{"compound": "Mn-Co-Al compound MnCo₃Al₂", "space_group": "No. 164", "system": "substitutional Ga impurity at the Al site (Ga_{Al}) (site 3 of 3), 1 in every 12 substituted", "method": "PBEsol", "DOS near E_F (about ±0.4 eV) [states/eV per atom]": 0.607, "spin polarization near E_F [%]": 55.80, "total spin moment per cell [Bohr magnetons]": 24.6, "largest local spin magnetic moment μ_spin [Bohr magnetons]": 2.682}
{"compound": "ordered BiInS₀.₅Te₂.₅", "space_group": "No. 10", "method": "mBEEF", "DOS near E_F (about ±0.4 eV) [states/eV per atom]": 0.362}
{"compound": "yttrium scandium indium nitride (YSc₆InN₈)", "space_group": "No. 160", "system": "neutral N vacancy (V_{N}) (site 1 of 8), 48-atom simulation cell", "method": "r2SCAN", "avg. 1NN radial relaxation around the defect (+ outward, − inward) [angstrom]": 0.108, "maximum change in position of a host atom [angstrom]": 0.112}
{"compound": "yttrium zinc nitride (YZn₃N₃)", "space_group": "No. 194", "method": "PBEsol", "E_form [eV/atom]": -0.55}